Calculations on a Ga atom (with a share of the trapped electrons; neighbours O at 1.88, 1.91 and 2.01 Å; nearest metal Ga at 2.64 Å; 1.57 Å from the defect) at an O vacancy (charge 0; the missing O was bonded to 3 Ga; nearest metals Ga at 1.6 Å, Ga at 1.6 Å, Ga at 2.3 Å, Ga at 3.3 Å and Ga at 3.7 Å) in amorphous gallium zinc oxide with an atomic Ga:Zn ratio of 5:1 with LAK ΔSCF on r²SCAN geometries (remark: not checked against measurements; a learned potential made the glass) yield a core-level Ga 2p binding-energy shift (relative to its element's mean in the defect-free film) of -0.43 eV.

With rev-vdW-DF2//r²SCAN+rVV10, we obtain for the reaction N-H* + HfCl4 → N-HfCl3* + HCl at a full inhibitor layer of acetylacetone (enol) (bound by Hacac + NH2* → C5H7O2* + NH3; 3.4 per nm²), less one molecule per cell, on a-Si3N4 with 4.3 NH2/nm² and 4.3 NH/nm² (1.16 nm² supercell) (remark: not checked against measurements; its edge-sharing tetrahedra may be unusually reactive; one patch of a glass that a learned potential made; the separated products may be too high; the slab has a lower form) a reaction energy (from the separated reactants to the separated products) of 0.78 eV.

Calculations on the reaction P=O + H2O → P(OH)-OH of one molecule with one P=O bond in phosphosilicate glass (PSG) with P:Si = 1:8 (Si32P4O74 model) (representative site with d(P=O) = 1.45 Å, nearest-neighbour O at 1.45, 1.55, 1.55 and 1.59 Å from the attacked P, =O atom bound to 1 P) with rev-vdW-DF2 on r²SCAN+rVV10 geometries (remark: the same calculation in r2SCAN+rVV10 missed its lab check on reaction energies; the glass is a bond-switching model) yield a reaction energy (from the free gas and the empty glass, negative if favourable) of 0.37 eV.

With HSE06 ΔSCF on r²SCAN+rVV10 geometries, we obtain for a Cl atom (bonded to Ta, and to Hf of the surface) of intact adsorbed TaCl5 on amorphous HfO2 with 6.7 OH per nm² (coverage 0.84 per nm²) (remark: not checked against measurements; one small patch, and a learned potential made the glass; a bond of the surface opens) a core-level Cl 2p3/2 binding-energy shift (relative to Cl bonded to Ta in gaseous TaCl5, 2.27 Å from its heavy neighbour) of -2.90 eV.

With r2SCAN meta-GGA, we obtain for interstitial O in a-InGaZnO4 at a reduced density of 5.53 g/cm³ (charge 0, as a peroxide ion, with O bonded to Zn at 2.00 Å, Ga at 2.05 Å, In at 2.38 Å, and O bonded to Zn at 1.97 Å, Zn at 2.11 Å) (remark: a learned potential made the glass) a O-O bond length of 1.495 Å, a highest harmonic wavenumber of the defect's atoms, with the host held of 846 cm-1 and a mean Bader charge of that O of -0.71 e.

Calculations on gaseous SiCl3(OH)⁻ (doublet, anion of: trichloro(hydroxy)silane) with ωB97X-D3(BJ) yield a zero-point energy of 0.507 eV, a lowest harmonic wavenumber of 101 cm-1 and a highest harmonic wavenumber of 3878 cm-1.

With HSE06-D3(BJ)//r²SCAN+rVV10, we obtain for the etch step (*Si)2(*SiH)Si(OH) + H2O(g) + H2O(g) → (*Si)(*SiH)Si(OH)2 + *SiH + H2O(g) (H2O breaking the Si-Si back bond, with a second H2O as the proton's relay) on Si(100)-(2×1), with one OH and one H on each dimer, and every OH on the same side of the row (1.18 nm² cell) (remark: not checked against measurements; a better way to the gas may need less) a desorption energy of the gaseous product of 0.51 eV.

With r²SCAN+rVV10, we obtain for lanthanum- and cerium-doped Pca2_1 HfO2 with the two dopants on 6.25% and 3.12% of the cation sites respectively and 1.56% of the O sites vacant for charge compensation (zero stress, single Hf29La2CeO63 SQS cell, homogeneous polarization switching with polar and spacer layers interchanged) (remark: not checked against measurements; another path to the same state is lower) a switching barrier of 82.1 meV per formula unit.

Calculations on the reaction COOH* → CO* + OH* on Ru(10-15) with RPBE//rev-vdW-DF2 yield an activation barrier from the adsorbed reactant of 0.37 eV.

With detailed balance with unit sticking on r²SCAN+rVV10//rev-vdW-DF2, we obtain for adsorbed CH3CH2CH3 on silicon-terminated MoSi2(10-11) (hexagonal polymorph) (remark: the same calculation in rev-vdW-DF2 missed its lab check on binding energies) a log10 of the desorption rate constant in s⁻¹ (200 °C) of 11.9, a log10 of the desorption rate constant in s⁻¹ (300 °C) of 12.4 and a log10 of the desorption rate constant in s⁻¹ (400 °C) of 12.6.

Calculations on ZrIn3 (I4/mmm) (r2SCAN structure) with PBEsol + Boltzmann transport with a constant mean free path (remark: the same calculation in r2SCAN missed its lab check; so anisotropic that a polycrystal's value can lie far from the mean) yield an ordinary weak-field Hall coefficient at 295 K (negative if electron-like) (field along a) of -1.67 ×10⁻¹⁰ m³/C, an ordinary weak-field Hall coefficient at 295 K (negative if electron-like) (field along c) of -0.698 ×10⁻¹⁰ m³/C and an ordinary weak-field Hall coefficient at 295 K (negative if electron-like) (averaged over directions) of -1.35 ×10⁻¹⁰ m³/C.

Calculations on the etch step *OH + *OH → *O + H2O(g) (H2O forming from OH and a neighbouring OH; once the site has reacted with 2 HCl) on clean NiO(100) slab (1.38 nm² surface cell) with rev-vdW-DF2//r²SCAN+rVV10 (remark: not checked against measurements; no Hubbard U; the initial surface may have a lower form) yield a reaction energy (to the separated products) of 0.77 eV and a reaction energy (to the adsorbed products, before desorption) of 0.80 eV.

Calculations on the gas-phase dissociative electron attachment e⁻ + SiH3(SiMe3) → SiH2(SiMe3)⁻ + H with B2GP-PLYP-D3(BJ)//ωB97X-D3(BJ) (remark: not checked against measurements) yield a thermochemical threshold energy at 0 K of 2.21 eV.

With B2GP-PLYP-D3(BJ)//ωB97X-D3(BJ), we obtain for the gas-phase dissociative electron attachment e⁻ + Si(vinyl)F2 → SiF2 + C2H3⁻ (remark: not checked against measurements) a thermochemical threshold energy at 0 K of 1.55 eV.

With HSE06 on r²SCAN geometries, we obtain for an O atom (neighbours Ga at 1.81 Å (which has 4 O), Ga at 1.82 Å (3 O), Zn at 1.99 Å (5 O); 2.82 Å from the defect) at an O vacancy (charge +1; the missing O was bonded to 2 Ga and 1 Zn; nearest metals Ga at 1.8 Å, Ga at 1.9 Å, Zn at 2.7 Å, Ga at 3.5 Å and Zn at 3.6 Å) in amorphous In-Ga-Zn oxide (In:Ga:Zn = 1:3:2) (remark: not checked against measurements; a learned potential made the glass; this form is never the stable one in HSE06) an isotropic ¹⁷O hyperfine coupling of -29.3 MHz, a principal ¹⁷O hyperfine value (smallest in size) of -17.1 MHz, a principal ¹⁷O hyperfine value (middle in size) of -17.2 MHz and a principal ¹⁷O hyperfine value (largest in size) of -53.7 MHz.

Calculations on the electron-induced heterolytic cleavage SiHClI2 → SiClI2⁺ + H⁻ in the gas phase with PBE0-D3(BJ)//ωB97X-D3(BJ) (remark: not checked against measurements) yield a thermochemical threshold energy at 0 K of 10.32 eV.

Calculations on hydrogen trapped by the tantalum vacancy in tantalum nitride (P-62m) (lowest-energy Ta site, H coordinated by 3 Ta and 6 N, vacancy formation energy included, H referenced to H2 gas and Ta to the pure element) with r2SCAN meta-GGA (remark: not checked against measurements) yield a solution energy (without zero-point energy) of 2.75 eV and a solution energy (with zero-point energy) of 2.85 eV.

With rev-vdW-DF2//r²SCAN+rVV10, we obtain for the etch step *MoO + *F → MoOF(g) (the Mo is an adatom, and takes F from the terrace) on Mo(110) with 0.9 F per nm² on its terrace (1.12 nm² cell) (remark: not checked against measurements; the open-shell product is less sure) a reaction energy (to the separated products) of 5.06 eV, a desorption energy of the gaseous product of 5.43 eV and a desorption energy of the gaseous product (from its lowest adsorbed form found) of 5.60 eV.

Calculations on the step acac → CH3C(O)CHC(CH2)O + H with all species adsorbed on cobalt (0001) (acac: acetylacetonate) with rev-vdW-DF2 (remark: this method missed its lab check) yield an activation barrier from the adsorbed reactant of 0.85 eV.

Calculations on a 5-atom Co cluster on α-cristobalite SiO2(101) with 4.9 F per nm² (unreacted with the surface) with r²SCAN+rVV10 (remark: this method missed its lab check; rests on an intact structure that is metastable against reacting with the surface; the flat form isn't level) yield an energy of the heaped or upright form less the flat-lying form of -1.38 eV.

Calculations on the reaction Al(EtCp)(CH3)2* → Al(CH3)2* + (EtCp)* on Al/Co-terminated CoAl(110) with r²SCAN+rVV10//rev-vdW-DF2 (remark: the same calculation in rev-vdW-DF2 missed its lab check; the energy of spin polarization is rev-vdW-DF2's; only an estimate, as no saddle converged; the slab's lower magnetic state isn't used) yield an activation barrier from the adsorbed reactant of 0.33 eV and an energy of the transition state relative to the gas-phase reactant of -2.85 eV.

With HSE06 on r²SCAN geometries, we obtain for a Zn atom (neighbours O at 1.89, 1.95 and 2.00 Å; H at 1.67 Å; nearest metal Zn at 3.01 Å; 1.67 Å from the defect) at an O vacancy holding one H (charge 0; as H on metal; the missing O was bonded to 1 In, 2 Ga and 1 Zn; nearest metals Ga at 1.7 Å, Ga at 1.9 Å, Zn at 1.9 Å, In at 2.6 Å and Ga at 3.2 Å) in amorphous mixed oxide of indium, gallium and zinc in the atomic proportions 1:3:6 (remark: a learned potential made the glass; this form is never the stable one in HSE06) a net s spin on the atom (in its PAW sphere) of 0.008 electrons, a net p spin on the atom (in its PAW sphere) of 0.013 electrons and a net d spin on the atom (in its PAW sphere) of 0.012 electrons.

Calculations on Pd on Mg's site in MgO (Fm-3m) (in its lowest form at each charge) with HSE06 hybrid DFT (remark: the supercell may bias an open shell's anisotropy; not checked against measurements) yield a slope of the formation energy with tensile biaxial strain in the (001) plane (charge -1, Fermi level at the valence band top, minimum over orientations) of -192 meV/%, a slope of the formation energy with tensile biaxial strain in the (001) plane (charge -1, Fermi level at the valence band top, maximum over orientations) of -62 meV/%, a slope of the formation energy with tensile strain under uniaxial stress along [110] (charge -1, Fermi level at the valence band top, minimum over orientations) of -91 meV/% and a slope of the formation energy with tensile strain under uniaxial stress along [110] (charge -1, Fermi level at the valence band top, maximum over orientations) of -29 meV/%.

With r²SCAN+rVV10, we obtain for HF on an initially clean (110) surface of RuAl (coverage 1.00 per nm², reacted: split into F (on Al and Ru) and H (on Ru), 1 F-H bond opened) (remark: this method missed its lab check; other products may be lower) a reactive adsorption energy from the gas (negative if exothermic) of -1.82 eV.

With r²SCAN+rVV10, we obtain for Ca-doped, O-deficient anatase TiO2 (1 Ca_Ti + 1 V_O in 16 f.u.) (lowest-energy configuration found, zero stress, space group Pm, axes of the ideal anatase cell with a ≤ b) (remark: not checked against measurements; functionals give different space groups) a lattice constant a of 3.777 Å, a lattice constant b of 3.789 Å, a lattice constant c of 9.792 Å, a volume per formula unit of 35.03 Å³ and a largest deviation of a cell angle from 90° of 0.1 degrees.

With rev-vdW-DF2, we obtain for the Mo(CO)6 adsorption complex on O-terminated TiN(111), with the O overlayer continuing the N sublattice at 1 ML and one third of its atoms bonded to H (molecularly adsorbed at 1.08 per nm²) (remark: not checked against measurements; an idealized termination) an adsorption energy (negative if bound) of -0.45 eV.

With r²SCAN+rVV10, we obtain for one Cr atom adsorbed on 4% biaxially tensile-strained free-standing pristine graphene (at the relaxed adatom position) (remark: this method missed its lab check) a distance from the sheet's mid-plane of 2.25 Å.

With TASK, we obtain for an O vacancy near the interface of amorphous Al2O3 on amorphous In3GaZn2O8 (5.4 Å into the amorphous In3GaZn2O8 from interface 1, at a site bonded to 3 In + 1 Zn) (remark: one site in one model; a nearby site is lower; a lower state of another sort isn't counted; not converged with the cell's size; a charge may be bound only by the small cell; a lower structure may be missing; the same calculation in HSE06 missed its lab check) an effective correlation energy U (charge +1) of -0.43 eV.

With RPBE, we obtain for Ta solutes at the symmetric Σ11 (113)[1-10] tilt boundary in fcc Cu (solute concentration per unit boundary area: 1.18 nm⁻²) (remark: the same calculation in r2SCAN missed its lab check) a segregation energy from its most stable site in bulk Cu (negative if bound) (most stable site) of -0.21 eV.

Calculations on the reaction AlH(Cp)* → AlH* + (Cp)* on Al/Rh-terminated RhAl(110) with optB88-vdW//rev-vdW-DF2 (remark: the same calculation in rev-vdW-DF2 missed its lab check) yield an activation barrier from the adsorbed reactant of 0.22 eV.

Calculations on Li_Al at the 180° domain wall parallel to (11-20) in hexagonal wurtzite AlN (armchair IDB, q = -2, 1 defect per 107 Å² of wall, rigid planar wall motion) with r²SCAN on r²SCAN+rVV10 geometries (remark: not checked against measurements; uncorrected for its images' field, which can attract the wall) yield a barrier for the wall to step through the defect (easier direction) of 1.694 eV, a barrier for the wall to step through the defect (harder direction) of 1.694 eV, a highest overall climb for the wall to pass the defect (easier direction) of 2.160 eV and a highest overall climb for the wall to pass the defect (harder direction) of 2.160 eV.

Calculations on gaseous SnH2Me2 (name: dihydridodimethyltin) with B2GP-PLYP-D3(BJ)//ωB97X-D3(BJ) (remark: not checked against measurements; the ion is at best metastable) yield an adiabatic electron affinity of -0.76 eV and an anion vertical detachment energy of 0.60 eV.